{"formula": "Zn2CdS3(100)", "sg": "Cmc21", "case": "11.9-Å-thick slab", "xc": "HSE06@PBE", "electron affinity (EA) [eV]": 3.74}
{"formula": "zinc-blende SiGe", "sg": "F-43m", "case": "(110) surface, 5.9 Å film, hydrogen-capped", "xc": "HSE06@PBE", "electron affinity (EA) [eV]": 2.92}
{"formula": "InGaNAs", "sg": "P3m1", "case": "(11-20) surface, 7.2 Å film", "xc": "RPBE", "electron affinity (EA) [eV]": 4.22}
{"formula": "Bi3SbTe6", "case": "neutral Te vacancy (site 1 of 6) in a sheet, simulation box of 20 atoms", "xc": "HSE06@PBE", "electron affinity (EA) [eV]": 4.26}
{"formula": "GeSiO4(001)", "sg": "P-421m", "case": "16.7-Å-thick slab", "xc": "DFT-PBEsol", "electron affinity (EA) [eV]": 5.44}
{"formula": "Bi2InSbTe6", "sg": "Pm", "case": "nanosheet, 2-layer stack", "xc": "r2SCAN+D3(BJ)", "remark": "doubtful", "electron affinity (EA) [eV]": 4.96}
{"formula": "reidite (ZrSiO4)", "sg": "I41/a", "case": "(101) surface, 12.9 Å film", "xc": "r2SCAN+rVV10", "electron affinity (EA) [eV]": 2.01}
{"formula": "MoSi3C4(11-20)", "sg": "P3m1", "case": "4.6-Å-thick slab", "xc": "DFT-PBEsol", "electron affinity (EA) [eV]": 4.99}
{"formula": "BN (boron nitride)", "sg": "P-6m2", "case": "nanosheet, 4-layer stack", "lab value": "BN (cubic, F-43m): electron affinity = -0.3 eV", "xc": "PBE0@PBE", "remark": "doubtful", "electron affinity (EA) [eV]": 0.68}
{"formula": "AlB2N3", "sg": "Cc", "case": "(010) surface, 12.1 Å film", "xc": "DFT-r2SCAN", "electron affinity (EA) [eV]": 2.46}
{"formula": "WMoS2Te2", "sg": "Cm", "case": "nanosheet, 2-layer stack", "xc": "SCAN", "electron affinity (EA) [eV]": 3.91}
{"formula": "zinc-blende cuprous chloride(110)", "sg": "F-43m", "case": "11.2-Å-thick slab", "xc": "DFT-r2SCAN", "electron affinity (EA) [eV]": 3.69}